First-principles data

- TaIrGe (space group F-43m): r2SCAN meta-GGA r2SCAN starting-point direct band gap 1.99 eV
- monoclinic LaAsS (space group P2₁/m): r²SCAN+D4 density ρ 5.67 g/cm³, decomposition energy ΔE_d (compound minus competing phases) -99 meV per atom
- rhombohedral Sc₃Be₂P₂ (space group R3̄m): a learned potential, which relaxed it where DFT didn't equilibrium volume predicted by a machine-learned interatomic potential 15.96 A^3/atom, formation energy (MLIP relaxation, no DFT) -0.975 eV/atom, energy above hull after MLIP-only relaxation 52 meV per atom
- CrB-type niobium monoboride (space group Cmcm): r2SCAN meta-GGA ρ_ph(300 K) along the best-conducting direction (r2SCAN) 8.37 μΩ cm
- orthorhombic BaThBr₆ (space group Pmma): r²SCAN+rVV10 magnetic moment 0.00 Bohr magnetons per atom
- SiNCl (space group Pmmn): r²SCAN+D4 wavenumber of the softest optical phonon 127 1/cm, highest phonon frequency at Γ with the non-analytical term correction 1018 1/cm, total hyperbolic bandwidth 533 1/cm
- orthorhombic PrPdCd₄ (space group Cmcm): r2SCAN meta-GGA (remark: 4f levels left out) calculated band gap E_g 0.00 eV
- β-beryllium hydroxide: r2SCAN meta-GGA magnetic moment 0.00 Bohr magnetons per atom
- orthorhombic Ba₂Pb (space group Pnma): HSE06 hybrid DFT calculated minimum vertical gap between the valence and conduction bands 0.38 eV, density ρ 5.86 g/cm³, decomposition energy ΔE_d (compound minus competing phases) -81 meV per atom
- MgOsH8 (space group I-42m): HSE06 hybrid DFT calculated band gap E_g 3.70 eV
- orthorhombic BaZrO₃ (barium zirconate) (space group Imma): r²SCAN, of the electrons alone, at long wavelengths RI 2.118, birefringence Δn 0.001
- CsRbRe2O8 (space group I-4): DD-r²SCANH with spin-orbit coupling calculated band gap E_g 8.05 eV
- tetragonal Zr₄PdZn (space group I422): r²SCAN, for the best-conducting or the mean polarisation lowest plasmon energy for the most conductive or the average polarisation 15.86 eV
- tetragonal Li₅MgSi₂ (space group P4̄m2): DFT (PBEsol) bulk resistivity at room temperature 15.2 μΩ cm
- monoclinic K₂MoSe₄ (space group P2₁/m): r²SCAN+rVV10 lowest Γ-point optical vibrational wavenumber 36 1/cm, highest phonon frequency at Γ with the non-analytical term correction 366 1/cm
- monoclinic Tl₂Cu₂HfTe₄ (space group C2/m): r²SCAN+rVV10 magnetic moment 0.00 Bohr magnetons per atom
- AcGaGeO5 (space group Pbam): r2SCAN meta-GGA density ρ 7.43 g/cm³, decomposition energy ΔE_d (compound minus competing phases) 55 meV per atom, atomization energy per atom 5.59 eV/atom
- tetragonal PrNi₂As₂ (space group P4/nmm): a learned potential, quasi-harmonic to first order, on a structure that the potential relaxed and DFT didn't average linear thermal expansion coefficient at 300 K (machine-learning potential) 12.4 ppm/K, mean α_L (ML potential, 300–1000 K) 12.9 ppm/K, Grüneisen parameter γ at 300 K (MLIP) 1.99, constant-volume temperature derivative of pressure at 300 K from a machine-learned force field 4.74 MPa/K, lattice thermal expansion coefficient (1/a)(da/dT) at 300 K with an ML potential 16.2 ppm/K, b-axis CTE at 300 K (ML potential) 16.2 ppm/K
- NbGeSb (space group P4/nmm): r2SCAN meta-GGA density ρ 8.31 g/cm³, decomposition energy ΔE_d (compound minus competing phases) -47 meV per atom, atomization energy per atom 4.66 eV/atom, density of states at the Fermi energy 0.23 per eV per atom
- BiTeBr (space group P3m1): r²SCAN+rVV10 density ρ 6.57 g/cm³, atomization energy per atom 2.73 eV/atom; vs observed: density 6.65 g/cm³ (experimental density)
- cubic LiOsAl₂ (space group Fm3̄m): isotropic Eliashberg theory in PBEsol superconducting critical temperature T_c from the isotropic Eliashberg equations 0.3 K
- rhombohedral CuInHfO₄ (space group R3m): r2SCAN meta-GGA formation energy per atom -2.06 eV/atom
- trigonal SrMg₅Sb₄ (space group P3̄m1): r²SCAN+rVV10, averaged at 300 K average hole effective mass 0.33 mₑ
- cubic CaPd₂H (space group Fd3̄m): r2SCAN meta-GGA formation energy per atom -0.55 eV/atom